Relaxed structures from a DFT study of an adatom of In on free-standing monolayer GaSe

They can include metastable forms and reference structures, such as a clean host or a free molecule. Learned potentials proposed many of the starting structures, and made any amorphous part.

A slab (Ga72InSe72, net moment 1 μB), relaxed in rev-vdW-DF2:
145
Lattice="22.7553 0 0 -11.3777 19.7067 0 0 0 21" pbc="T T F"
Se -0.012 2.195 6.988
Se 3.803 2.195 6.988
Se 7.598 2.187 7.018
Se 11.379 2.189 7.024
Se 15.167 2.189 7.024
Se 18.947 2.187 7.018
Se -1.903 5.486 7.018
Se 1.895 5.497 6.99
Se 5.694 5.486 7.018
Se 9.484 5.475 7.026
Se 13.273 5.475 7.026
Se 17.062 5.475 7.026
Se -3.795 8.76 7.024
Se -0.004 8.765 7.022
Se 3.794 8.765 7.022
Se 7.585 8.76 7.024
Se 11.378 8.757 7.026
Se 15.168 8.757 7.026
Se -5.688 12.04 7.024
Se -1.897 12.043 7.026
Se 1.895 12.046 7.024
Se 5.687 12.043 7.026
Se 9.479 12.04 7.024
Se 13.273 12.038 7.026
Se -7.577 15.315 7.018
Se -3.789 15.32 7.022
Se 0.002 15.325 7.024
Se 3.789 15.325 7.024
Se 7.579 15.321 7.022
Se 11.368 15.315 7.018
Se -9.483 18.599 6.988
Se -5.669 18.599 6.99
Se -1.89 18.61 7.022
Se 1.895 18.61 7.026
Se 5.68 18.61 7.022
Se 9.459 18.599 6.989
Ga 1.895 3.3 8.122
Ga -7.572 19.698 8.122
Ga 11.362 19.697 8.122
Ga 11.381 0.001 8.204
Ga 15.165 0.001 8.204
Ga 5.699 3.29 8.172
Ga 9.492 3.288 8.203
Ga 13.273 3.286 8.206
Ga 17.054 3.288 8.203
Ga 20.847 3.29 8.172
Ga -0.003 6.577 8.188
Ga 3.794 6.578 8.188
Ga 7.594 6.576 8.203
Ga 11.381 6.571 8.205
Ga 15.165 6.571 8.206
Ga 18.953 6.576 8.203
Ga 13.273 9.848 8.206
Ga -1.901 9.855 8.204
Ga 1.895 9.858 8.201
Ga 5.692 9.855 8.204
Ga 9.483 9.851 8.206
Ga 17.063 9.851 8.206
Ga -3.793 13.132 8.204
Ga 0 13.138 8.205
Ga 3.79 13.138 8.205
Ga 7.584 13.132 8.204
Ga 11.374 13.125 8.203
Ga 15.172 13.125 8.203
Ga -5.683 16.415 8.188
Ga -1.892 16.418 8.201
Ga 1.895 16.42 8.205
Ga 5.683 16.418 8.202
Ga 9.473 16.415 8.188
Ga 13.273 16.408 8.172
Ga -3.784 19.703 8.188
Ga 7.575 19.703 8.188
Ga 7.599 0.001 10.649
Ga 18.947 0 10.65
Ga 1.897 3.331 10.574
Ga 5.76 3.325 10.641
Ga 20.785 3.326 10.642
Ga -0.009 6.58 10.649
Ga 3.8 6.58 10.649
Ga 13.273 16.337 10.642
Ga -5.684 16.409 10.649
Ga 9.474 16.408 10.65
Ga -7.544 19.684 10.574
Ga 11.334 19.681 10.573
Ga 11.381 0.001 10.664
Ga 15.165 0.002 10.664
Ga 9.502 3.289 10.664
Ga 13.273 3.286 10.667
Ga 17.044 3.289 10.664
Ga 7.6 6.584 10.664
Ga 11.383 6.572 10.665
Ga 15.164 6.571 10.666
Ga 18.946 6.584 10.664
Ga 13.273 9.846 10.666
Ga -1.901 9.855 10.664
Ga 1.895 9.858 10.662
Ga 5.692 9.855 10.664
Ga 9.483 9.851 10.667
Ga 17.063 9.851 10.667
Ga -3.793 13.132 10.664
Ga 0 13.138 10.665
Ga 3.79 13.138 10.665
Ga 7.584 13.132 10.664
Ga 11.371 13.116 10.664
Ga 15.175 13.116 10.664
Ga -1.893 16.419 10.662
Ga 1.895 16.42 10.665
Ga 5.683 16.419 10.662
Se 0.01 2.182 11.751
Se 3.782 2.183 11.753
Se 7.598 2.186 11.841
Se 11.381 2.187 11.849
Se 15.165 2.187 11.85
Se 18.948 2.186 11.842
Se -1.902 5.487 11.842
Se 1.896 5.466 11.823
Se 5.693 5.487 11.841
Se 9.484 5.475 11.845
Se 13.273 5.475 11.848
Se 17.062 5.475 11.845
Se -3.794 8.762 11.85
Se -0.001 8.755 11.84
Se 3.792 8.755 11.84
Se 7.585 8.762 11.849
Se 11.378 8.757 11.848
Se 15.168 8.757 11.848
Se -5.686 12.04 11.85
Se -1.897 12.043 11.845
Se 1.895 12.043 11.846
Se 5.687 12.043 11.845
Se 9.477 12.04 11.85
Se 13.273 12.038 11.845
Se -7.577 15.316 11.842
Se -3.796 15.328 11.84
Se 0 15.326 11.846
Se 3.791 15.326 11.846
Se 7.587 15.328 11.84
Se 11.367 15.316 11.842
Se -9.482 18.624 11.75
Se -5.696 18.615 11.823
Se -1.899 18.613 11.84
Se 1.895 18.61 11.845
Se 5.69 18.613 11.84
Se 9.487 18.615 11.824
In 1.887 1.089 14.012

A slab (Ga72InSe72, charge -1), relaxed in rev-vdW-DF2:
145
Lattice="22.7553 0 0 -11.3777 19.7067 0 0 0 21" pbc="T T F"
Se 3.79 2.297 6.855
Se -5.583 18.558 6.879
Se 7.599 2.201 6.986
Se 11.397 2.206 7.003
Se 15.182 2.205 7.04
Se 1.877 5.472 7.046
Se 5.698 5.493 7.025
Se 9.491 5.502 7.024
Se 13.28 5.505 7.046
Se 3.787 8.754 7.043
Se 1.897 12.027 7.047
Se -3.776 15.318 7.042
Se 0.024 15.31 7.024
Se 3.807 15.317 7.042
Se 7.579 15.319 7.034
Se -1.834 18.601 6.984
Se 1.933 18.609 7.006
Se 5.714 18.607 7.037
Se -9.438 18.676 7.043
Se 18.964 2.204 7.056
Se -1.906 5.473 7.073
Se 17.062 5.497 7.066
Se -0.01 8.748 7.064
Se -3.808 8.78 7.078
Se 7.589 8.768 7.053
Se 11.384 8.797 7.078
Se 15.163 8.797 7.081
Se -1.899 12.035 7.058
Se 5.692 12.037 7.063
Se -5.712 12.086 7.097
Se 9.482 12.061 7.071
Se 13.269 12.092 7.101
Se -0.015 2.132 7.168
Se -7.615 15.41 7.152
Se 11.417 15.366 7.195
Se 9.553 18.644 7.194
Ga 3.964 0.109 8.079
Ga -3.77 19.687 8.124
Ga 11.41 0.006 8.172
Ga 15.189 0.002 8.2
Ga 18.966 0.016 8.238
Ga 1.934 3.264 8.204
Ga 5.659 3.266 8.151
Ga 9.484 3.293 8.174
Ga 13.275 3.303 8.204
Ga 17.071 3.299 8.232
Ga -3.795 6.585 8.249
Ga -0.001 6.557 8.245
Ga 3.788 6.555 8.211
Ga 7.583 6.569 8.215
Ga 11.376 6.592 8.224
Ga 15.167 6.6 8.241
Ga 1.895 9.84 8.23
Ga 5.683 9.842 8.229
Ga -1.896 9.854 8.245
Ga 9.47 9.875 8.247
Ga 0.004 13.131 8.221
Ga 3.79 13.129 8.224
Ga 7.586 13.146 8.246
Ga -3.784 13.154 8.244
Ga -1.874 16.422 8.188
Ga 1.909 16.424 8.199
Ga 5.702 16.418 8.223
Ga -5.657 16.468 8.237
Ga 20.85 3.286 8.269
Ga -5.699 9.896 8.262
Ga 13.274 9.906 8.266
Ga -7.603 13.22 8.283
Ga 11.362 13.152 8.309
Ga 9.452 16.41 8.26
Ga -11.23 19.66 8.415
Ga -9.478 16.572 8.451
Ga -7.485 19.415 10.5
Ga 11.408 0.007 10.627
Ga 5.606 3.156 10.615
Ga 9.475 3.292 10.629
Ga -1.847 16.424 10.646
Ga -3.732 19.697 10.585
Ga 15.149 0.003 10.658
Ga 18.843 0.028 10.684
Ga 1.923 3.189 10.667
Ga 13.263 3.303 10.661
Ga 17.052 3.305 10.692
Ga 20.83 3.286 10.718
Ga 0.006 6.529 10.703
Ga 3.783 6.522 10.669
Ga 7.555 6.518 10.671
Ga -3.801 6.591 10.707
Ga 11.368 6.587 10.682
Ga 15.16 6.603 10.698
Ga -1.89 9.843 10.702
Ga 1.894 9.825 10.688
Ga 5.671 9.819 10.687
Ga 9.445 9.838 10.706
Ga -5.706 9.912 10.72
Ga 13.269 9.912 10.726
Ga -3.778 13.145 10.7
Ga 0.004 13.126 10.68
Ga 3.779 13.119 10.68
Ga 7.563 13.124 10.712
Ga -7.629 13.278 10.737
Ga -5.574 16.448 10.711
Ga 1.906 16.422 10.656
Ga 5.679 16.409 10.686
Ga 9.439 16.36 10.695
Ga 11.307 13.126 10.766
Ga -8.888 17.308 10.76
Ga 11.42 19.615 10.929
Se 11.42 15.363 11.704
Se 3.759 1.954 11.771
Se 7.587 2.175 11.77
Se 11.37 2.194 11.816
Se 15.148 2.196 11.842
Se 1.909 5.406 11.847
Se 5.66 5.376 11.811
Se 9.477 5.464 11.842
Se 0.031 15.323 11.842
Se 3.778 15.314 11.849
Se -1.838 18.622 11.8
Se 1.895 18.613 11.835
Se 9.323 18.6 11.835
Se -0.027 2.22 11.886
Se 18.92 2.2 11.896
Se -1.916 5.486 11.89
Se 13.264 5.485 11.857
Se 17.049 5.494 11.874
Se 0.005 8.73 11.873
Se 3.783 8.714 11.86
Se 7.553 8.704 11.864
Se -3.806 8.785 11.882
Se 11.367 8.771 11.873
Se 15.161 8.786 11.89
Se -1.882 12.032 11.873
Se 1.891 12.02 11.861
Se 5.66 12.012 11.863
Se 9.416 11.996 11.923
Se -5.709 12.112 11.882
Se 13.262 12.093 11.92
Se -3.693 15.323 11.873
Se 7.531 15.304 11.907
Se -7.518 15.48 11.896
Se -5.522 18.639 11.853
Se 5.618 18.602 11.873
Se -9.994 18.498 12.65
In 10.8 16.907 14.145
